crystal; case; method; remark; saddle-point energy relative to the isolated reactants [eV]; transition-state energy relative to the adsorbed state [eV]; reaction energy before product desorption, relative to the separated reactants [eV]; ΔEr for non-interacting reactants going to non-interacting products [eV]
amorphous SiO2 with 4.1 OH/nm²; "reaction O-H* + MoF6 → O-MoF5* + HF at a full inhibitor layer of ethanol (bound by EtOH + OH* → C2H5O* + H2O; 3.4 per nm²), cell footprint 1.45 nm²"; HSE06-D3(BJ)//r²SCAN+rVV10; "not checked against measurements; one patch of a glass that a learned potential made; the slab has a lower form"; 1.34; 1.75; 0.24; 0.48